Simulation summary

r2SCAN meta-GGA predicts that Ti2Zn (space group Cmcm) has a reflection dip wavelength λ_dip of 630 nm and a reflectivity at the dip of 53 %.
r2SCAN meta-GGA predicts that Li3CdGa (space group P2_1/m) has a reflection dip wavelength λ_dip of 480 nm and a reflectivity at the dip of 46 %.
r2SCAN meta-GGA gives Mg2Al3Sn (space group R-3m) a reflection dip wavelength λ_dip of 590 nm and a reflectivity at the dip of 78 %.
r2SCAN meta-GGA gives Sc2HfSi2 (space group P4/mbm) a reflection dip wavelength λ_dip of 710 nm and a reflectivity at the dip of 41 %.
r²SCAN+rVV10 predicts that CuZnTe2 (space group R3m) has a reflection dip wavelength λ_dip of 610 nm and a reflectivity at the dip of 3 %.
r2SCAN meta-GGA predicts that BaAuGe (space group P-6m2) has a reflection dip wavelength λ_dip of 410 nm and a reflectivity at the dip of 17 %.
r2SCAN meta-GGA gives VFe2Ni (space group P4/mmm) a reflection dip wavelength λ_dip of 420 nm and a reflectivity at the dip of 59 %.
r2SCAN meta-GGA predicts that MnFe2 (space group I41/amd) has a reflection dip wavelength λ_dip of 440 nm and a reflectivity at the dip of 52 %.
r2SCAN meta-GGA gives ScNiIrAl (space group F-43m) a reflection dip wavelength λ_dip of 540 nm and a reflectivity at the dip of 37 %.
r2SCAN meta-GGA predicts that Y3Ir2PdAl3 (space group P-62m) has a reflection dip wavelength λ_dip of 580 nm and a reflectivity at the dip of 43 %.
r2SCAN meta-GGA gives MgZr5Ir6 (space group Immm) a reflection dip wavelength λ_dip of 440 nm and a reflectivity at the dip of 46 %.
r2SCAN meta-GGA gives Ti4MnRh (space group P4/mmm) a reflection dip wavelength λ_dip of 410 nm and a reflectivity at the dip of 50 %.
r2SCAN meta-GGA predicts that LaTiRh (space group P4/nmm) has a reflection dip wavelength λ_dip of 630 nm and a reflectivity at the dip of 47 %.
r2SCAN meta-GGA predicts that MgZrAg2 (space group Fm-3m) has a reflection dip wavelength λ_dip of 690 nm and a reflectivity at the dip of 49 %.
r2SCAN meta-GGA gives Hf4Ir3Zn (space group I4/mmm) a reflection dip wavelength λ_dip of 400 nm and a reflectivity at the dip of 37 %.
r²SCAN+rVV10 predicts that Nd5Sb3 (space group P63/mcm) has a reflection dip wavelength λ_dip of 520 nm and a reflectivity at the dip of 34 %.
r2SCAN meta-GGA predicts that ScRhGe (space group P-62m) has a reflection dip wavelength λ_dip of 520 nm and a reflectivity at the dip of 43 %.
r2SCAN meta-GGA gives Sc4NiPt3 (space group Pmmm) a reflection dip wavelength λ_dip of 440 nm and a reflectivity at the dip of 23 %.
r2SCAN meta-GGA predicts that YMgAgAl (space group F-43m) has a reflection dip wavelength λ_dip of 550 nm and a reflectivity at the dip of 42 %.
r2SCAN meta-GGA predicts that Sr2PdPt3Al4 (space group P-4m2) has a reflection dip wavelength λ_dip of 390 nm and a reflectivity at the dip of 36 %.
r2SCAN meta-GGA predicts that TaCo4Ir (space group F-43m) has a reflection dip wavelength λ_dip of 600 nm and a reflectivity at the dip of 51 %.
r2SCAN meta-GGA gives Sr2Cu4ZnSi3 (space group P-4m2) a reflection dip wavelength λ_dip of 400 nm and a reflectivity at the dip of 34 %.
r2SCAN meta-GGA predicts that Y2PdGa2 (space group P4/mbm) has a reflection dip wavelength λ_dip of 450 nm and a reflectivity at the dip of 36 %.
r²SCAN+U predicts that Cu2TaF8 (space group P-3m1) has a reflection dip wavelength λ_dip of 640 nm and a reflectivity at the dip of 4 %.